DFT results

r2SCAN-D4//ωB97X-D3(BJ) run on gas-phase electron-impact dissociative ionization CF₃CHF + e⁻ → F⁺ + CF₃CH + 2e⁻, parent molecule: 1,2,2,2-tetrafluoroethyl radical (remark: not checked against measurements) finished: thermochemical threshold energy at 0 K = 22.63 eV